Calculated properties

Formula; System; Method; Remark; Result; observed
Al0.8125Ga0.1875As/ZnS0.1875Se0.6875Te0.125 heterojunction, (110) orientation, at the in-plane lattice constant of Ge; -; HSE06 + spin-orbit coupling; this method failed a lab check: barrier for electrons; CBO (second layer − the first layer) -0.256 eV; -
I4/m Nb5Se4 (110)/R-3m KLaTe2 (10-14) interface; -; r²SCAN+rVV10; this method failed a lab check: work of separation; work per unit area to separate the interface into two free surfaces 0.60 J/m2; -
Pnma SrSnO3 (010)/P2_1/c Ca3WO6 (001) heterojunction; -; r²SCAN+rVV10 with HSE06 band edges; -; "VBO (film − the substrate) 0.14 eV; CBO (film − the substrate) -0.91 eV"; -
Ce(111) on Mo2C(101) (ζ-Fe2N structure); -; r²SCAN+rVV10; -; interface distance d_int 2.02 Å; -
Fm-3m La (100)/I4/mmm Sr3Ti2O7 (001) interface; -; r²SCAN+rVV10; this method failed a lab check: work of separation; work per unit area to separate the interface into two free surfaces 1.65 J/m2; -
GaN/AlN heterojunction, (0001) orientation, at the in-plane lattice constant of GaN; -; HSE06 + spin-orbit coupling; this method failed a lab check: barrier for holes; VBO (first layer − the second layer) 0.494 eV; the interface of GaN with AlN: valence band offset = 0.57 eV (GaN's edge is the higher, film, AlN/GaN growth order, on SiC or Al2O3, in situ XPS)
K(110) on NiSi(011) (MnP structure); -; r²SCAN+rVV10; -; "reversible work per unit area to separate the interface into two free surfaces 1.38 J/m2; work of adhesion (capped at twice the metal surface energy) 0.26 J/m2; angle of contact 0 degrees; interface distance d_int 1.96 Å"; -
Ni (001)/delafossite-type PtCoO2 (11−20); -; r²SCAN+rVV10; -; "reversible work per unit area to separate the interface into two free surfaces 2.84 J/m2; work of adhesion (capped at twice the metal surface energy) 2.84 J/m2; angle of contact 92 degrees; interface distance d_int 1.81 Å"; -
P63/mmc Li3As(10-11) on P-4m2 AlInAs2(100) [zincblende (110)]; -; r²SCAN+rVV10; -; "work per unit area to separate the interface into two free surfaces 0.93 J/m2; shortest nearest-neighbor distance across the interface 2.44 Å; interface dipole Δ -2.21 eV"; -
Pt2Ga3 deposited on 4H-SiC (000-1); -; DFT (r2SCAN); -; specific interfacial energy 1.44 J/m2; -
platinum substitution for zirconium at the ZrB2(0001)/GaN(0001) interface; incorporated dose: 2.85x10^14 at/cm2; hybrid DFT (HSE06); "the cell has a built-in field; a lone dopant may differ; an idealized interface; the same calculation in r2SCAN failed its lab check on Si and Ge"; "n-type SBH 1.04 eV; Schottky barrier height to p-type material, φ_Bp 2.16 eV"; -
F-43m LuNiSb (110)/Imma MgB7 (011) heterojunction; -; r²SCAN+rVV10 with HSE06 band edges; -; "VBO (film − the substrate) 0.92 eV; CBO (film − the substrate) -0.89 eV"; -
film of Mg0.6Sr0.4O0.61N0.26 on GaN; -; DFT (r2SCAN); a learned potential made the glass; "gate insulator density ρ_ins 3.533 g cm⁻³; insulator's high-frequency relative permittivity ε_∞ 4.024"; -
Cu on CdSe(000-1); -; r²SCAN with HSE06 band edges; "this method failed a lab check: a barrier's change between two contacts on one III–V crystal; this method failed a lab check: a barrier's change between two nitrides or other such compounds on Si or Ge"; "n-SBH -0.15 eV; p-SBH 1.56 eV"; Cu on CdSe: Schottky barrier for electrons = 0.33 eV (300 K, n-type)
monolayer antimonene on Cu(110); -; r²SCAN+rVV10; -; "W_ad (unrelaxed) 1.206 J/m2; vertical distance between the monolayer and the surface 2.389 Å; WF of the contact 4.489 eV; vacuum level shift on adding the 2D layer -0.382 eV"; -
Pm-3m LaMg (110)/P-3m1 ZrTe2 (0001) interface; -; r²SCAN+rVV10; -; "work per unit area to separate the interface into two free surfaces 1.46 J/m2; shortest nearest-neighbor distance across the interface 2.87 Å; work function difference (film minus the substrate) -1.64 eV"; -
F-43m AlP(110) on Fd-3m Ge(110); -; hybrid DFT (HSE06); -; VBO (film − the substrate) -1.85 eV; -
Td-MoTe2/1L-SnS2 contact; -; r²SCAN+rVV10; -; "W_ad (unrelaxed) 0.232 J/m2; vertical distance between the monolayer and the surface 3.428 Å; WF of the contact 4.774 eV; vacuum level shift on adding the 2D layer 0.435 eV"; -
MgIr2 on GaN(000-1); -; DFT (r2SCAN); -; specific interfacial energy 1.29 J/m2; -
Zr3Au deposited on Ga2AsP (001); -; DFT (r2SCAN); -; specific interfacial energy -0.28 J/m2; -
Re2P deposited on ZnO (000-1); -; DFT (r2SCAN); -; specific interfacial energy 1.69 J/m2; -
crystalline Ta3HfN4–HfO2 interface, interfacial oxygen 4.5 nm⁻²; -; r²SCAN with HSE06 band edges; "a learned potential made the glass; doubtful"; p-SBH 3.639 eV; -
AgMg (110)/Al-ended γ-LiAlO2-type LiAlO2 (101); -; r²SCAN+rVV10 with HSE06 band edges; -; n-SBH 2.49 eV; -
Cu(111) on Sr-ended SrZrO3(101) (orthorhombic perovskite structure); -; r²SCAN+rVV10; this method failed a lab check: a work of adhesion's change between two substrates; "reversible work per unit area to separate the interface into two free surfaces 0.98 J/m2; work of adhesion (capped at twice the metal surface energy) 0.98 J/m2; angle of contact 118 degrees"; -